Calculated properties

- tetragonal Ga12VNbHf2 (P4mm): PBE formation energy -0.26 eV per atom
- rhombohedral Li2GeWS6 (R3): rev-vdW-DF2 (remark: doubtful: it includes the strain energy of another functional's geometry) formation energy -0.74 eV per atom
- CoNiGe2 (Pmn21): PET-OMat-S (machine-learned potential) formation energy -0.26 eV per atom
- tetragonal Na5Au3O4 (I4/mmm): optB88-vdW formation energy -1.09 eV per atom
- orthorhombic ordered Si0.1Ge0.9 (Imm2): SevenNet-l3i5 (machine-learned potential) formation energy 0.00 eV per atom
- tetragonal ZrPbO3 (P4mm): revPBE (remark: doubtful: it includes the strain energy of another functional's geometry) formation energy -2.32 eV per atom
- Mg2TeSe (P-6m2): PET-OMat-S (machine-learned potential) formation energy -0.99 eV per atom
- trigonal ordered Hg0.25Zn0.75S0.5Se0.5 (P3m1): PBEsol formation energy -0.56 eV per atom